Calculated properties

Crystal, Space group, System, Functional, Remark, ω_max(Γ) [1/cm]
ordered In2S2.5Te0.5, C2/m, -, PBEsol, without LO-TO splitting, 325
Mo6CuAg, Pm-3, -, PET-OMat-S (machine-learned potential), without LO-TO splitting, 238
HfAs, P4/nmm, -, HSE06, without LO-TO splitting, 219
MoP2, C2/m, +3% biaxial strain in the (001) plane, PET-OMat-S (machine-learned potential), without LO-TO splitting, 429